DFT results

| Formula | Space group | System | Method | Result |
|---|---|---|---|---|
| WTeSe | P-3m1, No. 164 | temperature: 300, mass of: Se, mass: 32.1 | Boltzmann equation in r²SCAN+D4, with Se's mass set to 32.1 | orientation-averaged phonon thermal conductivity at 300 K from the Boltzmann transport equation using r²SCAN and a modified mass for one element 28.22 W m⁻¹ K⁻¹; maximum directional κL at 300 K from the r2SCAN phonon Boltzmann transport equation with one element's mass modified 41.39 W m⁻¹ K⁻¹; κ_lat along the lowest-conductivity axis (T = 300 K, BTE, r²SCAN, mass of one atomic species changed) 1.89 W m⁻¹ K⁻¹; κ_lat anisotropy ratio (max/min) at 300 K from the r2SCAN phonon BTE with mass substitution on a single element 21.92; isotopically pure average lattice thermal conductivity at 300 K (r2SCAN, BTE, one element's mass changed) 30.75 W m⁻¹ K⁻¹; mean fractional linewidth ⟨Γ/ω⟩ at T = 300 K from the phonon BTE (r2SCAN, one element assigned a different mass) 0.20 % |
| NaGaS2 | I-42d, No. 122 | - | r²SCAN's bands fitted to HSE06's (with spin-orbit coupling) | band gap used in the calculation (HSE06 with spin-orbit coupling) 3.80 eV |
| Sc5Sb4Se | R-3m, No. 166 | (10-17)-oriented surface | r²SCAN+rVV10 | E_vac − EF 4.01 eV |
| Mg3Hg2Se5 | I-4m2, No. 119 | - | DFT (r2SCAN) | aa component of the lattice thermal conductivity tensor at 300 K (BTE with r2SCAN force constants) 1.39 W m⁻¹ K⁻¹; phonon thermal conductivity along b at 300 K from r²SCAN Boltzmann transport calculations 1.39 W m⁻¹ K⁻¹; κL along c at 300 K (r2SCAN-BTE) 0.34 W m⁻¹ K⁻¹; phonon mean free path at 50% cumulative lattice thermal conductivity at 300 K (BTE, r2SCAN) 7.1 nm; directionally averaged lattice thermal conductivity κl at 300 K for a monoisotopic composition (Peierls–Boltzmann equation, r2SCAN) 1.07 W m⁻¹ K⁻¹; four-phonon contribution to the total scattering rate of heat-carrying phonons at 300 K (BTE, r2SCAN) 33.4 % |